First-principles data

Crystal & Space group & Case & Method & Remark & Effective mass of electrons [m_e] & experiment \\
\hline
Li3Sb & Fm-3m & - & LDA (VWN) & - & 0.37 & - \\
Sc2InYN4 & Cmmm & - & PBEsol & - & 0.28 & - \\
wurtzite ZnO & - & under biaxial strain of +1.6% in the (0001) plane, other dimensions fixed & PBEsol & - & 0.12 & unstrained ZnO (wurtzite, P63mc): electron mass 0.28 m_e (isotropic) \\
cubic Ba4 O1 Se3 & Pm$\bar{3}$m, #221 & - & SCAN & - & 0.40 & - \\
cubic B1 Ga3 P4 & P$\bar{4}$3m, #215 & - & PBE+D3(BJ) & - & 0.29 & - \\
Li2CN2 & I4/mmm & at 6 GPa & rSCAN & - & 0.68 & - \\
Na3As-type Li$_{3}$P & - & (11$\bar{2}$0)-plane biaxial strain: +2% & PBE & - & 0.30 & - \\
monoclinic Al2 As1 Ga1 Sb2 & Cm, #8 & - & LDA & - & 0.18 & - \\
antifluorite Na$_{2}$Se & Fm$\bar{3}$m, #225 & - & mBJ & - & 0.37 & - \\
2H-AlN & - & under biaxial strain of +1% in the (10$\bar{1}$0) plane, other dimensions fixed & PBE+D4 & - & 0.30 & - \\
cubic F3 Sc1 & Pm$\bar{3}$m, #221 & - & MS2 & doubtful & 1.64 & - \\
InAl2BN4 & P-42m & +2% uniaxial strain along [001], other dimensions held & GLLB-SC & - & 0.27 & - \\
ZnSiN2 & P3m1 & - & PBEsol & - & 0.24 & - \\
Ga2AlP2N & I-4m2 & - & revTPSS & - & 0.16 & - \\
trigonal Ge1 Mg1 N2 & P3m1, #156 & - & r2SCAN & - & 0.16 & - \\
tetragonal Hg1 I4 Na2 & P$\bar{4}$2m, #111 & - & PBEsol+D3(BJ) & - & 0.43 & - \\